Crystal; Space group; Functional; Small-sphere absorption in water over the 400–700 nm range [μm²/μm³]; Small-sphere absorption in water over the 700–1350 nm range [μm²/μm³]
Pt2SbS4; I41/a, tetragonal; r²SCAN; 5.9; 3.4